With HSE06-D3(BJ)//r2SCAN+rVV10 with a ωB97M-V cluster correction, we obtain for the reaction Si-O-H* + Sn(NMe2)4 → Si-O-Sn(NMe2)3* + HNMe2 (next cycle's ligand exchange; following O-H* + SiCl4 → O-SiCl3* + HCl and then O-SiCl3* + H2O → O-SiCl2(OH)* + HCl and then O-SiCl2(OH)* + H2O → O-SiCl(OH)2* + HCl and then O-SiCl(OH)2* + H2O → O-Si(OH)3* + HCl; the grafted Si is bonded to one O of the surface) on α-cristobalite SiO2(101) with 4.9 single silanols per nm² (1.63 nm² cell) (remark: r2SCAN+rVV10 missed its lab check on barriers) an energy barrier relative to the adsorbed reactants of 0.45 eV, a TS energy relative to isolated reactants of -1.03 eV, a reverse barrier from the adsorbed products of 0.96 eV and an overall barrier height including desorption, max(E_j − E_i) over all states i and later states j of 0.76 eV.